Computed values

With PBEsol, we obtain for Fe₃Pt₂Pd in P2/m a density of states within about 0.2 eV of the Fermi energy of 0.639 states/eV per atom, a spin polarization near the Fermi level of -40.12 % and a maximum local spin moment of 2.881 μB.

With PBEsol, we obtain for IrCo₂Ag (112̄0) in R3̄m (5.3 Å thick layer) a density of states within about 0.2 eV of the Fermi energy of 1.066 states/eV per atom, a spin polarization near the Fermi level of -33.55 % and a maximum local spin moment of 1.886 μB.